Computed values

We ran rSCAN on the barium iridium phosphide BaIr2P2 (I4/mmm) (remark: doubtful: it includes the strain energy of another functional's geometry) and found that its formation enthalpy is -0.9 eV/atom.

When a substitutional germanium impurity at the gallium site (site 1 of 2) in aluminum indium gallium sulfide AlInGa2S6 (R3) (sublattice concentration 1/6) is calculated with DFT (PBEsol) (remark: doubtful: the moment doesn't fit the electron count, so bands are partly filled on this k-mesh), the net spin magnetisation per cell is 0.875 μB and the maximum local spin moment is 0.164 μB.

We ran DFT (PBE) on a substitutional bismuth impurity at the selenium site in WMo3S6Se2 (Pmm2) (sublattice concentration 1/4) (remark: doubtful: the moment doesn't fit the electron count, so bands are partly filled on this k-mesh) and found that its net spin magnetisation per cell is 0.886 μB and its maximum local spin moment is 0.244 μB.

When Y2AlN3 (Immm) is calculated with DFT (PBE), the mean atomic volume is 13 Å³/atom.

When As substituting for Te in trigonal Te (P3121) (1 in 27) is calculated with DFT (PBEsol) (remark: doubtful), the energy of substitution is 0.1 eV.

When a neutral interstitial hydrogen atom in ordered Hf0.25Ti0.75O2 (Pm) (24-atom supercell) is calculated with DFT-LDA, the largest displacement of a host atom is 0.338 Å.

When a substitutional yttrium impurity at the niobium site in NbSi2C3 (P3m1) (with 25% yttrium) is calculated with RPBE, the density of electronic states g(E) within roughly 0.4 eV on either side of the Fermi level is 0.258 states/eV per atom.

When a 2D sheet of alpha-PtO2 (P63mc) (1 ML) is calculated with HSE06@PBE, the computed direct gap Eg,dir is 3.714 eV.